Simulation summary

We ran r2SCAN meta-GGA on the (110) rock-salt NpSe surface (slab thickness = 10.1 Å) and found that its magnetic moment per atom is 2.21 μB per atom.
When the (100) AlCu5Co surface [#107] (slab thickness = 3.9 Å) is calculated with r2SCAN meta-GGA, the magnetic moment per atom is 0.30 μB per atom.
We ran r2SCAN meta-GGA on the (001) CrAsTe surface [#198] (slab thickness = 9.4 Å) and found that its magnetic moment per atom is 1.00 μB per atom.
When the (010) CrSrBaO4 surface [#11] (slab thickness = 14.4 Å) is calculated with r2SCAN+rVV10, the magnetic moment per atom is 0.29 μB per atom.